Simulation summary

## cleavage of SiHCl3* into SiCl3* and H* on the (100) face of Co/Si-terminated CoSi predosed with 0.6 iPr-dad per square nanometre, 1.56 nm² cell, iPr-dad: 1,4-diisopropyl-1,4-diazabutadiene
optB88-vdW//rev-vdW-DF2 results
remark: the same calculation in rev-vdW-DF2 missed its lab check on clean surfaces' barriers
activation energy from the adsorbed reactant: 0.28 eV
transition-state energy relative to the gas-phase reactant: -1.54 eV

## the reaction Rh(hfac)(CO)2* → Rh(CO)2* + hfac* on Rh(211) precovered with 5.6 Al per nm², 1.78 nm² cell, hfac: hexafluoroacetylacetonate
r2SCAN+rVV10//rev-vdW-DF2 results
remark: the same calculation in rev-vdW-DF2 missed its lab check on clean surfaces' barriers; it may split as it lands; the slab's lower magnetic state isn't used; DFT didn't follow the whole path
activation energy from the adsorbed reactant: 2.04 eV

## CH3CH(CH2)CH3 elimination from surface-bound Al(CH3CH(CH2)CH3)3Cl, giving adsorbed Al(CH3CH(CH2)CH3)2Cl and adsorbed CH3CH(CH2)CH3, on Al-terminated D023 ZrAl3(110)
rev-vdW-DF2 results
remark: this method missed its lab check; the barrier may be too low, as DFT didn't follow the whole path
activation energy from the adsorbed reactant: 0.41 eV

## reaction Ru(C2H5)Cp(CO)2* → RuCp(CO)2* + C2H5* on Ru(0001) precovered with 10.1 O per nm², supercell area of 1.59 nm²
r2SCAN+rVV10//rev-vdW-DF2 results
remark: the same calculation in rev-vdW-DF2 missed its lab check on clean surfaces' barriers
activation energy from the adsorbed reactant: 1.20 eV

## reaction Ir(cod)(Cp)* → Ir(Cp)* + cod* on Ir(111) precovered with 5.6 NH per nm², 1.61 nm² cell, cod: 1,5-cyclooctadiene
optB88-vdW//rev-vdW-DF2 results
remark: the same calculation in rev-vdW-DF2 missed its lab check on clean surfaces' barriers; the layer has a lower arrangement that the search missed; the search may have missed a lower arrangement of the layer; DFT didn't follow the whole path
activation energy from the adsorbed reactant: 2.14 eV
transition-state energy relative to the gas-phase reactant: 0.91 eV

## reaction Hf(N(CH3)2)3(NH)* → Hf(N(CH3)2)2(NH)* + N(CH3)2* on Hf/N-terminated HfN(100)
optB88-vdW//rev-vdW-DF2 results
remark: the same calculation in rev-vdW-DF2 missed its lab check
activation energy from the adsorbed reactant: 1.00 eV

## CH3NH2(ads) → CH3(ads) + NH2(ads) on mixed-terminated (Al/Ru) RuAl(110)
RPBE//rev-vdW-DF2 results
activation energy from the adsorbed reactant: 2.29 eV
transition-state energy relative to the gas-phase reactant: 1.66 eV

## HCOOH* → CHOH* + O* on Mo(110) already carrying 1.7 × 10¹⁴ (CH3)3CN/cm², supercell area of 1.75 nm²
rev-vdW-DF2 results
remark: this method missed its lab check on clean surfaces' barriers
activation energy from the adsorbed reactant: 0.41 eV
reverse activation barrier from the separately adsorbed products: 1.62 eV